Calculated properties

[DFT-PBEsol] polar orthorhombic (Pca21) HfO2 with Y on 12.5% of the cation sites and compensating vacancies on 3.12% of the O sites, (001) film at +2% biaxial strain, one quasi-random Hf28Y4O62 cell, single domain, axis 1 the long one and 3 along the polarization as counted from fluorite (remark: not checked against measurements): piezoelectric stress coefficient e33 = -1.81 C/m², piezoelectric stress coefficient e31 = -2.62 C/m², piezoelectric stress coefficient e32 = -1.73 C/m², piezoelectric stress coefficient e15 = -0.43 C/m², piezoelectric stress coefficient e24 = 0.42 C/m²
[DFT (LDA)] polar orthorhombic (Pca21) Hf0.5Zr0.5O2 with La on 3.12% of the cation sites and P on 3.12% of the cation sites, 0 GPa, Hf15Zr15LaPO64 quasirandom supercell, single configuration, single domain, 1-axis on the long axis, 3-axis on the polarization vector as defined from cubic fluorite (remark: not checked against measurements): piezoelectric stress coefficient e33 = -1.44 C/m², piezoelectric stress coefficient e31 = -1.22 C/m², piezoelectric stress coefficient e32 = -1.31 C/m², piezoelectric stress coefficient e15 = -0.06 C/m², piezoelectric stress coefficient e24 = 0.77 C/m²
[DFT (r2SCAN)] polar orthorhombic (Pca21) ZrO2 with Y on 6.25% of the cation sites and Mo on 3.12% of the cation sites, 0 GPa, Zr29Y2MoO64 quasirandom supercell, single configuration, single domain, 1-axis on the long axis, 3-axis on the polarization vector as defined from cubic fluorite (remark: not checked against measurements): piezoelectric stress coefficient e33 = -1.97 C/m², piezoelectric stress coefficient e31 = -2.91 C/m², piezoelectric stress coefficient e32 = -2.41 C/m², piezoelectric stress coefficient e15 = -0.40 C/m², piezoelectric stress coefficient e24 = 0.70 C/m²
[hybrid DFT (HSE06)] HfO2:Tm (Pca2₁, 6.25% cation-site substitution, 1.56% of O sites vacant for charge balance), 0 GPa, Hf30Tm2O63 quasirandom supercell, single configuration, single domain, 1-axis on the long axis, 3-axis on the polarization vector as defined from cubic fluorite (remark: not checked against measurements): piezoelectric stress coefficient e33 = -1.18 C/m², piezoelectric stress coefficient e31 = -1.60 C/m², piezoelectric stress coefficient e32 = -1.32 C/m², piezoelectric stress coefficient e15 = -0.26 C/m², piezoelectric stress coefficient e24 = 0.51 C/m²
[DFT-PBEsol] polar orthorhombic (Pca21) Hf0.75Zr0.25O2 with Mg on 6.25% of the cation sites and compensating vacancies on 3.12% of the O sites, stress-free, one quasi-random Hf23Zr7Mg2O62 cell, single domain, axis 1 the long one and 3 along the polarization as counted from fluorite (remark: not checked against measurements): piezoelectric stress coefficient e33 = -0.82 C/m², piezoelectric stress coefficient e31 = -0.78 C/m², piezoelectric stress coefficient e32 = -1.06 C/m², piezoelectric stress coefficient e15 = -0.01 C/m², piezoelectric stress coefficient e24 = 0.68 C/m²
[r2SCAN+rVV10] wurtzite GaN with 4.17% Be and 4.17% Hf on the cation sublattice, stress-free, Ga44Be2Hf2N48 SQS supercell, one configuration, monodomain (remark: not checked against measurements): piezoelectric stress coefficient e33 = 0.84 C/m², piezoelectric stress coefficient e31 = -0.42 C/m², piezoelectric stress coefficient e15 = -0.29 C/m², clamped-film piezoelectric coefficient e31,f = -0.65 C/m²